Computed values

According to PBE0@PBE, orthorhombic MgCa2F6 [Immm] has a computed E_g of 9.80 eV.

At the HSE06 hybrid DFT level, cubic HfRb4Se4 [P-43m] shows a computed E_g of 3.56 eV.

At the DFT (PBEsol) level, monoclinic ordered Hf0.5Zr0.5O2 [P21] shows a computed E_g of 3.68 eV.

According to HSEsol, BiSbS3 [C2/m] has a computed E_g of 0.97 eV.